Calculated properties

- AlCu₅Ni₆ (#71): SevenNet-0 (machine-learned potential) incompressibility 179 GPa
- Sc₅As₄Se(110) (#87), thickness t = 18.1 Å: DFT (PBEsol) surface energy γ 1.26 J/m²
- Mg5Bi (P-62m), (10-10) surface, 4.8 Å film: PET-OMat-S (machine-learned potential) surface energy γ 0.63 J/m²
- Mo₅V₆Ti, (010) thin film, slab thickness ca. 13 Å, Miller indices {110} referred to the underlying cubic lattice: DFT (PBEsol) density of states N(E) averaged over approximately E_F ± 0.2 eV 1.131 states/eV per atom
- Ti₃HfC₂N₂(110) (#99), thickness t = 6.5 Å: HSE06 hybrid DFT density of states N(E) averaged over approximately E_F ± 0.2 eV 0.225 states/eV per atom
- CuPt₂SrSi₂, (101̄0) thin film, slab thickness of about 11 Å, indexed in the ordered cell, Pt atoms nearest the surface replaced with Co: HSE12 (remark: doubtful) electron work function 4.31 eV
- Ga₂Zn₂MgBa (#164): r2SCAN meta-GGA volume 22.1 Å^3/atom
- Cu₂Pd₃Mg, (101̄0) thin film, film thickness ~7 Å, {211}-oriented with respect to the parent cubic axes, Ag in place of the outermost Cu: r2SCAN meta-GGA density of states N(E) averaged over approximately E_F ± 0.2 eV 0.272 states/eV per atom